Computed values

DFT-HSE06 run on 4H-SiC (P63mc), C on Si's site next to vanadium (V, which isn't a vacancy) on Si's site, 4H polytype, charge -1, spin 1, on the quasi-cubic site of Si and the quasi-cubic site of Si, about C1 symmetry, nucleus: Si with 4 C at 1.85 to 1.91 Å, 3.17 Å from the atom with the most spin (remark: the isotropic part lacks core polarization) finished: weakest principal silicon-29 hyperfine coupling = -13.3 MHz, median-magnitude eigenvalue of A(²⁹Si) = -13.5 MHz, largest-magnitude principal value of the ²⁹Si hyperfine tensor = -15.8 MHz
DFT-HSE06 run on Si (silicon), Te_Si–In_Si, charge 0, spin 1/2, about C3v symmetry, nucleus: Si with 4 Si at 2.36 Å, 4.27 Å from the atom with the most spin, mean of 3 alike (remark: the cell is far too small for this state; rough, as it's sensitive to the k-mesh; the isotropic part lacks core polarization) finished: weakest principal silicon-29 hyperfine coupling = -13.8 MHz, median-magnitude eigenvalue of A(²⁹Si) = -14.0 MHz, largest-magnitude principal value of the ²⁹Si hyperfine tensor = -14.1 MHz
DFT-HSE06 run on beta-Si3N4 (P63/m), Ir on Si's site, charge -2, spin 1/2, about C1 symmetry, nucleus: Si with 4 N at 1.64 to 1.76 Å, 3.12 Å from the atom with the most spin (remark: the ground state is unsure; the isotropic part lacks core polarization) finished: weakest principal silicon-29 hyperfine coupling = 5.43 MHz, median-magnitude eigenvalue of A(²⁹Si) = 8.44 MHz, largest-magnitude principal value of the ²⁹Si hyperfine tensor = 9.38 MHz